Calculated properties

When Pt_W in BaO₄W in C2/c, #15 (1-in-4 replacement) is calculated with HSE, the a is 5.654 angstrom, the unit cell dimension c is 12.77 angstrom, the ⟨d_NN⟩ (dopant site, 4-fold coordination) is 1.815 angstrom and the relative change in mean atomic volume is 0.279 %. When Br substituting for I in BaTeI in C2/m (1 in 10) is calculated with r²SCAN, the a is 8.283 angstrom, the lattice parameter b is 16.26 angstrom, the unit cell dimension c is 4.905 angstrom, the ⟨d_NN⟩ (dopant site, 4-fold coordination) is 3.389 angstrom and the relative change in mean atomic volume is -1.030 %.